Computed values

We ran HSE06 with spin–orbit coupling on the junction between Al0.6875Ga0.3125P0.625Sb0.375 and AlAsP (87.5% P) (substrate: GaAs(110)) and found that its conduction band lineup (second layer measured from the first layer) is -0.199 eV, its valence band lineup (first layer measured from the second layer) is 0.869 eV, its calculated band gap of the first layer is 1.33 eV and its calculated band gap of the second layer is 2.00 eV.
When the junction between GaAsSb (56.25% Sb) and In0.1875Ga0.8125As0.5Sb0.5 (substrate: InP(001)) is calculated with HSE06 with spin–orbit coupling, the conduction band lineup (second layer measured from the first layer) is -0.111 eV, the valence band lineup (first layer measured from the second layer) is 0.00795 eV, the calculated band gap of the first layer is 0.693 eV and the calculated band gap of the second layer is 0.589 eV.
When the junction between ZnCdSe (56.25% Zn) and Zn0.5625Cd0.125Mg0.3125Se (substrate: Zn0.75Cd0.25Se(001)) is calculated with HSE06 with spin–orbit coupling, the conduction band lineup (second layer measured from the first layer) is 0.406 eV, the valence band lineup (first layer measured from the second layer) is 0.257 eV, the calculated band gap of the first layer is 1.79 eV and the calculated band gap of the second layer is 2.45 eV.
We ran HSE06 with spin–orbit coupling on the junction between In0.5Ga0.5As0.5Sb0.5 and In0.3125Al0.5Ga0.1875As (substrate: InP(001)) and found that its conduction band lineup (second layer measured from the first layer) is 0.237 eV, its valence band lineup (first layer measured from the second layer) is 0.752 eV, its calculated band gap of the first layer is 0.409 eV and its calculated band gap of the second layer is 1.40 eV.
We ran HSE06 with spin–orbit coupling on the junction between GaAsSb (75% Sb) and Al0.8125Ga0.1875As0.25Sb0.75 (substrate: GaP0.1875Sb0.8125(001)) and found that its conduction band lineup (second layer measured from the first layer) is 0.488 eV, its valence band lineup (first layer measured from the second layer) is 0.360 eV, its calculated band gap of the first layer is 0.578 eV and its calculated band gap of the second layer is 1.43 eV.
We ran HSE06 with spin–orbit coupling on the junction between GaAs and In0.25Al0.4375Ga0.3125As0.875P0.125 (substrate: GaAs(001)) and found that its conduction band lineup (second layer measured from the first layer) is 0.218 eV, its valence band lineup (first layer measured from the second layer) is 0.205 eV, its calculated band gap of the first layer is 1.30 eV and its calculated band gap of the second layer is 1.73 eV.
We ran HSE06 with spin–orbit coupling on the junction between GaAsP (43.75% P) and In0.5625Ga0.4375As0.3125P0.6875 (substrate: GaAs(110)) and found that its conduction band lineup (second layer measured from the first layer) is -0.169 eV, its valence band lineup (first layer measured from the second layer) is 0.0345 eV, its calculated band gap of the first layer is 1.59 eV and its calculated band gap of the second layer is 1.46 eV.
We ran HSE06 with spin–orbit coupling on the junction between SiGe (68.75% Ge) and GeSn (9.375% Sn) (substrate: Ge0.96875Sn0.03125(001)) and found that its conduction band lineup (second layer measured from the first layer) is 0.0816 eV, its valence band lineup (first layer measured from the second layer) is -0.325 eV, its calculated band gap of the first layer is 0.674 eV and its calculated band gap of the second layer is 0.431 eV.